First-principles data

## Ti₂Co₂H in Cmce, No. 64
a learned potential, Reuss's bound at 300 K, on a structure that the potential relaxed and DFT didn't results
Reuss-averaged bulk modulus B_R at room temperature (ML potential): 149.3 GPa

## Al₂TeO₆ in P4₂/mnm, No. 136
a learned potential, Reuss's bound at 300 K, on a structure that the potential relaxed and DFT didn't results
Reuss-averaged bulk modulus B_R at room temperature (ML potential): 227.7 GPa

## KSrGeNbO₆ in F4̄3m, No. 216
a learned potential, Reuss's bound at 300 K, on a structure that the potential relaxed and DFT didn't results
Reuss-averaged bulk modulus B_R at room temperature (ML potential): 195.2 GPa

## Cs₂KScF₆ in Fm3̄m, No. 225
a learned potential, Reuss's bound at 300 K, on a structure that the potential relaxed and DFT didn't results
Reuss-averaged bulk modulus B_R at room temperature (ML potential): 35.4 GPa

## GaAl₂V₃O₁₂ in C2, No. 5
a learned potential, Reuss's bound at 300 K, on a structure that the potential relaxed and DFT didn't results
Reuss-averaged bulk modulus B_R at room temperature (ML potential): 15.7 GPa

## ZrNb₂O₆ in P2₁/c, No. 14
a learned potential, Reuss's bound at 300 K, on a structure that the potential relaxed and DFT didn't results
Reuss-averaged bulk modulus B_R at room temperature (ML potential): 232.5 GPa

## TaNb₃N₄ in P6̄m2, No. 187
a learned potential, Reuss's bound at 300 K, on a structure that the potential relaxed and DFT didn't results
Reuss-averaged bulk modulus B_R at room temperature (ML potential): 333.4 GPa